amorphous InGaZnO$_{4}$ quenched at 3 K/ps, O atom (neighbours Ga at 1.87 Å (which has 5 O), Zn at 2.05 Å (4 O), In at 2.14 Å (6 O), Zn at 2.17 Å (5 O); 3.65 Å from the defect) at interstitial H (charge -1; as H on metal; nearest metals In at 1.9 Å, Zn at 1.9 Å, Zn at 2.5 Å, In at 3.2 Å and In at 3.3 Å) by LAK on r²SCAN geometries (remark: such values missed their lab check; a learned potential made the glass; usually not the lowest form at this charge; includes a lasting rearrangement of the glass; the sign means little, as η is near 1) -> ¹⁷O quadrupole coupling constant (C_Q) 3.35 MHz, EFG tensor asymmetry 0.90